Calculated properties

r2SCAN+D4 gives L12 Rh3Zr a bulk modulus B_0 of 236 GPa. r2SCAN+rVV10, corrected for spin-orbit coupling gives 2H-SnS2 in P-3m1, #164 a formation enthalpy of -0.5 eV per atom. When it is measured, the formation enthalpy is -167 kJ/mol (298 K).